Calculated properties

Q: What does DFT-r2SCAN give for Ti5MoZn2 (I4/mmm)?
A: The bare intraband plasma frequency ħω_p is 3.37 eV, the lowest unscreened intraband plasma energy over electric-field directions is 2.42 eV, the ħω of the lowest plasmon is 17.04 eV, the solar absorptance at zero transmittance is 43 %, the light transmittance τv of a 10 nm layer is 20 % and the hyperbolic bandwidth is 0.00 eV.

Task: estimate the DFT-r2SCAN result for the zirconium gold arsenide Zr4AuAs (#124).
Answer: bare intraband plasma frequency ħω_p 3.21 eV, lowest unscreened intraband plasma energy over electric-field directions 2.63 eV, ħω of the lowest plasmon 15.92 eV, −ε′/ε″ (633 nm) 0.07, solar absorptance at zero transmittance 40 % and light transmittance τv of a 10 nm layer 22 %

Q: What does DFT-r2SCAN give for the ruthenium aluminum boride Ru3Al2B2 (#65)?
A: The bare intraband plasma frequency ħω_p is 4.02 eV, the lowest unscreened intraband plasma energy over electric-field directions is 3.13 eV, the solar absorptance at zero transmittance is 49 %, the light transmittance τv of a 10 nm layer is 30 % and the mean ε2 over 800–2500 nm (interband only, no Drude term) is 25.

Task: estimate the DFT-r2SCAN result for ZrNb2Tc3 intermetallic (#123).
Answer: bare intraband plasma frequency ħω_p 5.89 eV, lowest unscreened intraband plasma energy over electric-field directions 5.61 eV, ħω of the lowest plasmon 11.63 eV, solar absorptance at zero transmittance 40 %, light transmittance τv of a 10 nm layer 10 % and hyperbolic bandwidth 0.00 eV

Q: What does DFT-r2SCAN give for Ca3Au8Bi intermetallic (#160)?
A: The bare intraband plasma frequency ħω_p is 3.01 eV, the lowest unscreened intraband plasma energy over electric-field directions is 2.20 eV, the ħω of the lowest plasmon is 9.35 eV, the −ε′/ε″ (633 nm) is 0.51, the solar absorptance at zero transmittance is 36 % and the light transmittance τv of a 10 nm layer is 29 %.

Task: estimate the DFT-r2SCAN result for Mn5Si3-type pentamolybdenum trisilicide.
Answer: bare intraband plasma frequency ħω_p 3.31 eV, lowest unscreened intraband plasma energy over electric-field directions 2.85 eV, solar absorptance at zero transmittance 40 %, light transmittance τv of a 10 nm layer 21 % and mean ε2 over 800–2500 nm (interband only, no Drude term) 50

Task: estimate the DFT-r2SCAN result for LaCu4GeP2 (#129).
Answer: bare intraband plasma frequency ħω_p 4.42 eV, lowest unscreened intraband plasma energy over electric-field directions 4.17 eV, ħω of the lowest plasmon 15.51 eV, solar absorptance at zero transmittance 45 %, light transmittance τv of a 10 nm layer 23 % and hyperbolic bandwidth 0.00 eV

Task: estimate the DFT-r2SCAN result for MgRh2Sn intermetallic (#123).
Answer: bare intraband plasma frequency ħω_p 3.66 eV, lowest unscreened intraband plasma energy over electric-field directions 3.26 eV, ħω of the lowest plasmon 17.43 eV, solar absorptance at zero transmittance 45 %, light transmittance τv of a 10 nm layer 26 % and hyperbolic bandwidth 0.00 eV

Q: What does DFT-r2SCAN give for the yttrium scandium sulfide Y2Sc3S6 (#12)?
A: The bare intraband plasma frequency ħω_p is 4.25 eV, the lowest unscreened intraband plasma energy over electric-field directions is 3.84 eV, the ħω of the lowest plasmon is 2.07 eV, the width of the transparent region above the plasmon frequency is 0.00 eV, the −ε′/ε″ (633 nm) is 0.21 and the solar absorptance at zero transmittance is 54 %.

Q: What does DFT-r2SCAN give for the calcium iron silicide CaFeSi3 (#107)?
A: The bare intraband plasma frequency ħω_p is 2.53 eV, the ħω of the lowest plasmon is 16.86 eV, the −ε′/ε″ (633 nm) is 0.13, the solar absorptance at zero transmittance is 42 %, the light transmittance τv of a 10 nm layer is 27 % and the mean ε2 over 800–2500 nm (interband only, no Drude term) is 47.

Q: What does DFT-r2SCAN give for AgAu4 intermetallic (#12)?
A: The bare intraband plasma frequency ħω_p is 8.31 eV, the lowest unscreened intraband plasma energy over electric-field directions is 7.86 eV, the −ε′/ε″ (633 nm) is 6.6, the solar absorptance at zero transmittance is 19 %, the light transmittance τv of a 10 nm layer is 63 % and the hyperbolic bandwidth is 0.00 eV.

Q: What does r²SCAN+U give for the lithium iron platinum oxide Li2Fe3PtO8 (#166)?
A: The bare intraband plasma frequency ħω_p is 1.49 eV, the solar absorptance at zero transmittance is 82 %, the light transmittance τv of a 10 nm layer is 78 %, the hyperbolic bandwidth is 0.00 eV and the mean ε2 over 800–2500 nm (interband only, no Drude term) is 2.3.

Q: What does DFT-r2SCAN give for the magnesium platinum phosphide MgPt5P (#123)?
A: The bare intraband plasma frequency ħω_p is 4.45 eV, the ħω of the lowest plasmon is 18.64 eV, the solar absorptance at zero transmittance is 40 %, the light transmittance τv of a 10 nm layer is 14 %, the hyperbolic bandwidth is 0.00 eV and the mean ε2 over 800–2500 nm (interband only, no Drude term) is 28.

Q: What does DFT-r2SCAN give for Pd5ZnAl6 (P2/m)?
A: The bare intraband plasma frequency ħω_p is 6.71 eV, the lowest unscreened intraband plasma energy over electric-field directions is 6.30 eV, the ħω of the lowest plasmon is 17.49 eV, the −ε′/ε″ (633 nm) is 0.13, the solar absorptance at zero transmittance is 33 % and the light transmittance τv of a 10 nm layer is 33 %.

Q: What does DFT-r2SCAN give for Zr2Zn2Ga intermetallic (#12)?
A: The bare intraband plasma frequency ħω_p is 2.95 eV, the lowest unscreened intraband plasma energy over electric-field directions is 2.49 eV, the ħω of the lowest plasmon is 15.32 eV, the solar absorptance at zero transmittance is 46 %, the light transmittance τv of a 10 nm layer is 28 % and the hyperbolic bandwidth is 0.00 eV.

Q: What does DFT-r2SCAN give for WCr2 intermetallic (#227)?
A: The bare intraband plasma frequency ħω_p is 3.54 eV, the ħω of the lowest plasmon is 10.35 eV, the solar absorptance at zero transmittance is 38 %, the light transmittance τv of a 10 nm layer is 11 % and the mean ε2 over 800–2500 nm (interband only, no Drude term) is 47.

Q: What does DFT-r2SCAN give for Ni3Bi4 intermetallic (#12)?
A: The bare intraband plasma frequency ħω_p is 5.06 eV, the lowest unscreened intraband plasma energy over electric-field directions is 3.88 eV, the ħω of the lowest plasmon is 16.04 eV, the −ε′/ε″ (633 nm) is 0.45, the solar absorptance at zero transmittance is 32 % and the light transmittance τv of a 10 nm layer is 23 %.

Q: What does r²SCAN+rVV10 give for the calcium lanthanum bismuth nitride Ca2LaBiN (#123)?
A: The bare intraband plasma frequency ħω_p is 3.39 eV, the lowest unscreened intraband plasma energy over electric-field directions is 3.18 eV, the ħω of the lowest plasmon is 10.83 eV, the solar absorptance at zero transmittance is 65 %, the light transmittance τv of a 10 nm layer is 67 % and the hyperbolic bandwidth is 0.00 eV.

Task: estimate the DFT-r2SCAN result for the hafnium rhodium silicide Hf3RhSi3 (#63).
Answer: bare intraband plasma frequency ħω_p 2.79 eV, lowest unscreened intraband plasma energy over electric-field directions 2.13 eV, ħω of the lowest plasmon 19.25 eV, solar absorptance at zero transmittance 45 %, light transmittance τv of a 10 nm layer 26 % and hyperbolic bandwidth 0.00 eV

Q: What does DFT-r2SCAN give for the copper tantalum selenide CuTa4Se8 (#194)?
A: The bare intraband plasma frequency ħω_p is 2.03 eV, the lowest unscreened intraband plasma energy over electric-field directions is 0.89 eV, the ħω of the lowest plasmon is 1.15 eV, the width of the transparent region above the plasmon frequency is 0.00 eV, the solar absorptance at zero transmittance is 68 % and the light transmittance τv of a 10 nm layer is 54 %.

Task: estimate the r²SCAN+rVV10 result for Ga2SnBi2 intermetallic (#127).
Answer: bare intraband plasma frequency ħω_p 6.78 eV, lowest unscreened intraband plasma energy over electric-field directions 6.21 eV, ħω of the lowest plasmon 13.45 eV, −ε′/ε″ (633 nm) 1.1, solar absorptance at zero transmittance 19 % and light transmittance τv of a 10 nm layer 12 %

Task: estimate the DFT-r2SCAN result for the terbium scandium germanide TbScGe (#139).
Answer: bare intraband plasma frequency ħω_p 2.27 eV, lowest unscreened intraband plasma energy over electric-field directions 1.53 eV, ħω of the lowest plasmon 14.70 eV, solar absorptance at zero transmittance 54 %, light transmittance τv of a 10 nm layer 27 % and hyperbolic bandwidth 0.00 eV

Q: What does DFT-r2SCAN give for Y2CuAu3Ga4 intermetallic (#115)?
A: The bare intraband plasma frequency ħω_p is 5.63 eV, the lowest unscreened intraband plasma energy over electric-field directions is 5.25 eV, the ħω of the lowest plasmon is 13.63 eV, the −ε′/ε″ (633 nm) is 0.50, the solar absorptance at zero transmittance is 37 % and the light transmittance τv of a 10 nm layer is 33 %.

Task: estimate the DFT-r2SCAN result for Ti2CuZn intermetallic (#123).
Answer: bare intraband plasma frequency ħω_p 5.29 eV, lowest unscreened intraband plasma energy over electric-field directions 5.00 eV, ħω of the lowest plasmon 14.91 eV, solar absorptance at zero transmittance 42 %, light transmittance τv of a 10 nm layer 28 % and hyperbolic bandwidth 0.00 eV

Q: What does DFT-r2SCAN give for YNi3Ga4 intermetallic (#123)?
A: The bare intraband plasma frequency ħω_p is 5.80 eV, the lowest unscreened intraband plasma energy over electric-field directions is 4.58 eV, the ħω of the lowest plasmon is 14.40 eV, the −ε′/ε″ (633 nm) is 0.44, the solar absorptance at zero transmittance is 32 % and the light transmittance τv of a 10 nm layer is 31 %.

Q: What does DFT-r2SCAN give for NiAs-type IrSn?
A: The bare intraband plasma frequency ħω_p is 6.45 eV, the lowest unscreened intraband plasma energy over electric-field directions is 5.25 eV, the ħω of the lowest plasmon is 16.29 eV, the −ε′/ε″ (633 nm) is 0.51, the solar absorptance at zero transmittance is 39 % and the light transmittance τv of a 10 nm layer is 31 %.

Task: estimate the DFT-r2SCAN result for NiPtGa intermetallic (#62).
Answer: bare intraband plasma frequency ħω_p 4.04 eV, lowest unscreened intraband plasma energy over electric-field directions 2.59 eV, ħω of the lowest plasmon 14.74 eV, −ε′/ε″ (633 nm) 0.21, solar absorptance at zero transmittance 40 % and light transmittance τv of a 10 nm layer 26 %

Q: What does DFT-r2SCAN give for La4RhGa12 intermetallic (#229)?
A: The bare intraband plasma frequency ħω_p is 3.79 eV, the ħω of the lowest plasmon is 13.64 eV, the −ε′/ε″ (633 nm) is 0.17, the solar absorptance at zero transmittance is 35 %, the light transmittance τv of a 10 nm layer is 15 % and the mean ε2 over 800–2500 nm (interband only, no Drude term) is 48.

Task: estimate the DFT-r2SCAN result for Fe6Ge2B (#189).
Answer: bare intraband plasma frequency ħω_p 3.26 eV, lowest unscreened intraband plasma energy over electric-field directions 3.12 eV, ħω of the lowest plasmon 21.11 eV, −ε′/ε″ (633 nm) 0.08, solar absorptance at zero transmittance 40 % and light transmittance τv of a 10 nm layer 19 %

Q: What does DFT-r2SCAN give for Sr2Zn5Al (Cmcm)?
A: The bare intraband plasma frequency ħω_p is 3.64 eV, the lowest unscreened intraband plasma energy over electric-field directions is 2.85 eV, the ħω of the lowest plasmon is 11.35 eV, the −ε′/ε″ (633 nm) is 0.65, the solar absorptance at zero transmittance is 31 % and the light transmittance τv of a 10 nm layer is 31 %.

Q: What does r²SCAN+rVV10 give for the lanthanum platinum arsenide La2PtAs (#63)?
A: The bare intraband plasma frequency ħω_p is 3.39 eV, the lowest unscreened intraband plasma energy over electric-field directions is 1.31 eV, the ħω of the lowest plasmon is 11.37 eV, the solar absorptance at zero transmittance is 57 %, the light transmittance τv of a 10 nm layer is 31 % and the hyperbolic bandwidth is 0.33 eV.

Task: estimate the DFT-r2SCAN result for Hf8C3N2 (#12).
Answer: bare intraband plasma frequency ħω_p 3.04 eV, lowest unscreened intraband plasma energy over electric-field directions 2.62 eV, solar absorptance at zero transmittance 48 %, light transmittance τv of a 10 nm layer 27 % and mean ε2 over 800–2500 nm (interband only, no Drude term) 27